First-principles data

crystal	space group	case	method	remark	log10 P (permeability in atoms/m/s, T = 100 °C)	log10 P (permeability in atoms/m/s, T = 400 °C)	log10 P (permeability in atoms/m/s, T = 800 °C)
VSi2 (vanadium disilicide)	#180	interstitial bromine diffusion, Br replacing Si at rest, the Si atom expelled, fastest in-plane direction of (001), under 1 bar of Br2 gas, ideal dilute solution, no compound phase	r²SCAN+rVV10 + harmonic transition-state theory on rescaled r²SCAN geometries and vibrations	not checked against measurements; the lowest interstitial has a host atom off its site, which may take a high barrier to reach; in the undisturbed crystal it would dissolve less, bind to vacancies much more strongly and perhaps move faster; the small cell strains the saddle, raising its energy	-113.7	-55.6	-28.6
ZrN (zirconium(III) nitride)	#225	interstitial oxygen diffusion, P_H2O = P_H2 = 1 bar, hypothetical dilute solution with compound formation suppressed	PBEsol + harmonic transition-state theory on rescaled r²SCAN geometries and vibrations	not checked against measurements	-40.4	-13.2	-0.4
Pd2Si (dipalladium silicide)	#189	interstitial carbon diffusion, ∥ [001] (fastest axis), P_CH4 = P_H2 = 1 bar, dilute behavior assumed, formation of compound phases excluded	PBEsol + harmonic transition-state theory on rescaled r²SCAN geometries and vibrations	not checked against measurements; one saddle of the network is mostly a move of host atoms, with an assumed prefactor; one hop wasn't confirmed by a DFT saddle, so a barrier may be higher	-37.7	-8.7	4.9
NbB2 (niobium diboride)	#191	interstitial fluorine diffusion, direction of highest diffusivity, in the (001) plane, exposed to F2 at 1 bar, treated as a dilute solid solution with no compound precipitation	RPBE + harmonic transition-state theory on rescaled r²SCAN geometries and vibrations	not checked against measurements; the real crystal is probably full of vacancies, unlike this ideal one	-39.7	-14.2	-2.3
Hf	P63/mmc	B migration by the interstitial mechanism, in the fastest direction, within the (001) plane, under 1 bar each of B2H6 and H2, as if the solution stayed dilute and no compound formed	r²SCAN+rVV10 + harmonic transition-state theory on rescaled r²SCAN geometries and vibrations	the same calculation in r2SCAN missed its lab check on diffusivities; beyond the dilute limit, so only a formal value	10.0	18.1	22.0
TaN	P-62m	Br migration by the interstitial mechanism, at rest Br takes a site of N and pushes that atom out, in the fastest direction, along [001], under 1 bar of Br2, as if the solution stayed dilute and no compound formed	r²SCAN+rVV10 + harmonic transition-state theory on rescaled r²SCAN geometries and vibrations	not checked against measurements; the small cell strains the interstitial, raising its energy; the small cell strains the saddle, raising its energy; one saddle of the network is mostly a move of host atoms, with an assumed prefactor; a lower path may have been missed	-154.4	-77.8	-42.3
CoSi (cobalt monosilicide)	#198	interstitial bromine diffusion, Br kicks out Co and occupies its site during migration, P_HBr = P_H2 = 1 bar, extrapolated from infinite dilution, ignoring compound phases	r²SCAN + harmonic transition-state theory	not checked against measurements; the small cell strains the interstitial, raising its energy; the small cell strains the saddle, raising its energy; one saddle of the network is mostly a move of host atoms, with an assumed prefactor; an unconverged hop may be higher	-155.1	-78.7	-43.3
Mo2C (molybdenum hemicarbide)	#60	interstitial sulfur diffusion, parallel to [001], the direction of highest diffusivity, in 1 bar H2S + 1 bar H2, treated as a dilute solid solution with no compound phases, at equilibrium S replaces one C and pushes it off its site	PBEsol + harmonic transition-state theory on rescaled r²SCAN geometries and vibrations	not checked against measurements; the lowest interstitial has a host atom off its site, which may take a high barrier to reach; in the undisturbed crystal it would dissolve less, bind to vacancies more strongly and perhaps move faster; one saddle of the network is mostly a move of host atoms, with an assumed prefactor; reaching this path from the most stable site may cost more	-37.6	-12.2	-0.3
NbN (niobium(III) nitride)	#187	interstitial chlorine diffusion, parallel to [001], the direction of highest diffusivity, in 1 bar HCl + 1 bar H2, treated as a dilute solid solution with no compound phases, at equilibrium Cl replaces one N and pushes it off its site	PBEsol + harmonic transition-state theory on rescaled r²SCAN geometries and vibrations	not checked against measurements; the small cell strains the interstitial, raising its energy; the small cell strains the saddle, raising its energy; a lower path may have been missed; reaching this path from the most stable site may cost more	-145.5	-73.0	-39.3
Ta2N (tantalum heminitride)	#162	interstitial phosphorus diffusion, P replacing N at rest, the N atom expelled, fastest in-plane direction of (001), under 1 bar of P2 gas, ideal dilute solution, no compound phase	RPBE + harmonic transition-state theory on rescaled r²SCAN geometries and vibrations	not checked against measurements; the lowest interstitial has a host atom off its site, which may take a high barrier to reach; in the undisturbed crystal it would dissolve less, bind to vacancies more strongly and perhaps move faster; one saddle of the network is mostly a move of host atoms, with an assumed prefactor; reaching this path from the most stable site may cost more	-39.7	-14.4	-2.6
Au (gold)	#225	interstitial fluorine diffusion, P_F2 = 1 bar, hypothetical dilute solution with compound formation suppressed	PBEsol + harmonic transition-state theory on rescaled r²SCAN geometries and vibrations	not checked against measurements	6.9	12.0	14.5